* A15 V3Ga (Pm-3n), +1.8% shear strain between [110] and [001]: PET-MAD-S 1.6 (machine-learned potential) frequency of the lowest Γ-point optical mode (negative values denote imaginary frequencies) 100.8 cm⁻¹
* tetragonal Co4NiPdY6 (I4/mmm, tetragonal): HISS volume per atom 21.0 Å³ per atom
* rhombohedral ordered PbS0.5Se0.5 (R-3m, rhombohedral): PET-OMAD-S (machine-learned potential) E_form -0.54 eV atom⁻¹
* orthorhombic Se4Sn3Sr (Cmmm, orthorhombic): MS2 (remark: doubtful: it includes the strain energy of another functional's geometry) E_form -0.82 eV atom⁻¹
* trigonal ordered Mg0.5Zn0.5Se (P3m1, trigonal): WC hole effective mass (harmonic mean over directions) 0.365 mₑ, G_VRH 17.36 GPa, E_VRH 46.99 GPa, elastic modulus C11 78.54 GPa, elastic modulus C12 43.28 GPa
* tetragonal ordered Cs1.5Rb0.5Te (P-4m2, tetragonal): DFT (LDA) calculated min. direct gap 1.582 eV
* tetragonal GaHfScZn (I-4m2, tetragonal), with the lattice vectors of HfTiZnGa: PET-OMAD-S (machine-learned potential) frequency of the lowest Γ-point optical mode (negative values denote imaginary frequencies) 151.6 cm⁻¹
* IrAsTe (Pmn21), +2% biaxial strain in the (100) plane, other dimensions held: DFT-PBEsol calculated VBM–CBM gap 0.00 eV